r2SCAN-D4//ωB97X-D3(BJ) run on dissociative attachment (e + SI → S⁻ + I, gas phase) (remark: not checked against measurements) finished: thermochemical onset at 0 K = 0.24 eV
ωB97M-V//ωB97X-D3(BJ) run on gas-phase dissociative electron attachment e⁻ + HfCl(NMe2) → HfCl⁻ + NMe2 (remark: not checked against measurements; the spin-orbit correction may lower a closed shell slightly too much) finished: thermochemical onset at 0 K = 3.71 eV
ωB97M-V//ωB97X-D3(BJ) run on gas-phase dissociative ionization e⁻ + AlH2(OEt) → AlH(OEt)⁺ + H + 2 e⁻ (remark: not checked against measurements) finished: thermochemical onset at 0 K = 10.27 eV
CCSD(T)//ωB97X-D3(BJ) run on the gas-phase ion-pair formation e⁻ + CrCl4 → CrCl3⁺ + Cl⁻ + e⁻ (remark: not checked against measurements; some of this molecule's thresholds have a large triples correction) finished: thermochemical onset at 0 K = 9.10 eV